| Compound | Space group | Case | Functional | Remark | Result |
|---|---|---|---|---|---|
| ZnWF6 | R-3 | - | r²SCAN+U | without LO-TO splitting | maximum zone-center phonon frequency (no LO-TO splitting) 649 1/cm |
| Ho2O2(SO4) (holmium oxysulfate) | C2/c | hole transport | r²SCAN with spin–orbit coupling | - | thermoelectric power at 900 K and a carrier density of 1e+18 cm⁻³ 850 uV/K; thermoelectric power at 900 K and a carrier density of 1e+19 cm⁻³ 652 uV/K; thermoelectric power at 900 K and a carrier density of 1e+20 cm⁻³ 453 uV/K; thermoelectric power at 900 K and a carrier density of 1e+21 cm⁻³ 253 uV/K |
| Ag2ScAlO4 | P-3m1 | - | r2SCAN | - | average self-force constant of Ag 137 N/m; average self-force constant of Sc 313 N/m; average self-force constant of Al 223 N/m; average self-force constant of O 215 N/m |
| CuIn5Te8 | P-42m | - | r²SCAN+rVV10 and r²SCAN | - | C11 43.4 GPa; C12 25.0 GPa; C13 24.2 GPa; C33 45.0 GPa; C44 22.1 GPa; C66 23.8 GPa |
| CaAl2Te4 | P4/nbm | - | r²SCAN+rVV10 and r²SCAN | - | electron polaron coupling constant α 0.751; polaron binding energy E_pol (electron) 19 meV; e⁻ polaron eff. mass 0.31 m₀; Fröhlich α (holes) 1.03; binding energy E_pol of a hole polaron 27 meV; effective mass of the hole polaron 0.62 m₀ |
| Lu2WO6 | P2/c | holes | r²SCAN with spin–orbit coupling | The holes are so heavy that they may hop rather than move in bands, which the calculation assumes | thermoelectric power at room temperature and a carrier density of 1e+18 cm⁻³ 800 uV/K; thermoelectric power at room temperature and a carrier density of 1e+19 cm⁻³ 602 uV/K; thermoelectric power at room temperature and a carrier density of 1e+20 cm⁻³ 403 uV/K; thermoelectric power at room temperature and a carrier density of 1e+21 cm⁻³ 202 uV/K |
| Zn2Ti3O8 | P4_332 | temperature: 300 K | r2SCAN | - | cubic force at classical thermal amplitudes (% of harmonic) 15; % of heat-carrying phonon scattering from 4ph processes 6; 100 × κ_C/(κ_P + κ_C) 7 |
| CrV2S6 | P2/c | temperature: 300 K | r²SCAN+rVV10 | - | cutoff frequency for 50% of the phonon heat transport 44 1/cm; cutoff frequency for 90% of the phonon heat transport 99 1/cm |
| 2-manganese tetraphosphide | - | - | r²SCAN with spin–orbit coupling | The undoped crystal's own electrons and holes change the coefficient by 10 μV/K or more up to 10¹⁸ per cm³ at 600 K and up to 10²⁰ at 900 K, and the second set's often at heavier doping and lower temperature too. Those values, of which some even have their sign reversed, hang on the gap, and on giving electrons and holes the same relaxation time. r2SCAN usually makes a gap too narrow. HSE06 gives these bands a gap of 1.52 eV | 300 K conductivity-to-relaxation-time ratio (undoped) 1.1e-05 ×10¹⁸ per Ω m s; 600 K conductivity-to-relaxation-time ratio (undoped) 0.019 ×10¹⁸ per Ω m s; 900 K conductivity-to-relaxation-time ratio (undoped) 0.31 ×10¹⁸ per Ω m s |
| Sc2Zr5O13 | R3 | - | r2SCAN | - | electron polaron coupling constant α 5.10; polaron binding energy E_pol (electron) 404 meV; Fröhlich α (holes) 5.02; binding energy E_pol of a hole polaron 399 meV; average LO phonon energy 73 meV |
| ZrTiAs | I4/mmm | - | r2SCAN | - | α_V/3 at 1000 K 8.8 ppm/K; α_V/3 at 1300 K 8.9 ppm/K |
| CuMg14AlO16 | Pmmm | temperature: 300 K | r2SCAN | - | cubic force at classical thermal amplitudes (% of harmonic) 13; % of heat-carrying phonon scattering from 4ph processes 12 |
| InSb2Te4 | R-3m | - | r2SCAN | - | energy below which phonons contribute half of the electrical resistivity at 77 K 6.3 meV |
| Sr7Sn(BO3)6 | R-3 | temperature: 300 K | r2SCAN | - | cubic force at classical thermal amplitudes (% of harmonic) 14; % of heat-carrying phonon scattering from 4ph processes 19; 100 × κ_C/(κ_P + κ_C) 37 |
| KAu(NO3)4 | P21/c | - | r2SCAN | - | phonon free energy at 50 K 99 meV atom⁻¹; phonon free energy at 100 K 96 meV atom⁻¹; phonon free energy at 200 K 81 meV atom⁻¹; phonon free energy at 298 K 61 meV atom⁻¹; phonon free energy at 600 K -33 meV atom⁻¹; phonon free energy at 1000 K -206 meV atom⁻¹ |
| Ba3ZnIrO6 | C2/c | - | r2SCAN | - | root mean square displacement (RMSD) of Ba along the crystallographic a axis at 298 K 0.085 angstrom; root-mean-square displacement of barium atoms along b at 298 K 0.093 angstrom; r.m.s. amplitude of thermal vibration of Ba along the c-axis at T = 298 K 0.089 angstrom; root mean square displacement (RMSD) of Zn along the crystallographic a axis at 298 K 0.075 angstrom; root-mean-square displacement of zinc atoms along b at 298 K 0.126 angstrom; r.m.s. amplitude of thermal vibration of Zn along the c-axis at T = 298 K 0.143 angstrom |